Calculated properties

Na6CrFeSi2C2O14 in Pm
functional: hybrid DFT (HSE06)
remark: not the ground state
largest spin moment on one atom: 4.129 μB

Zn4InPbSi2As8 in Amm2, +2% uniaxial strain along [010]
functional: SevenNet-l3i5 (machine-learned potential)
volume: 24.7 Å³/atom